Calculated properties

* Pb2ZnTiO5 (space group P4mm, No. 99): vdW-DF-cx volume 14 Å³/atom